{"compound": "C7H5Cl2NO", "space_group": "P-1", "method": "r2SCAN+rVV10", "mean Bader basin volume (C) [Å³]": 9.9, "mean Bader basin volume (H) [Å³]": 5.2, "mean Bader basin volume (O) [Å³]": 15.9, "mean Bader basin volume (N) [Å³]": 13.2, "mean Bader basin volume (Cl) [Å³]": 28.5}
{"compound": "U4Al7Si5", "space_group": "I4/mmm", "method": "r2SCAN meta-GGA", "elastic constant (C11) [GPa]": 164, "elastic constant (C12) [GPa]": 43.3, "elastic constant (C13) [GPa]": 39.5, "elastic constant (C33) [GPa]": 164, "elastic constant (C44) [GPa]": 86.0, "elastic constant (C66) [GPa]": 86.0}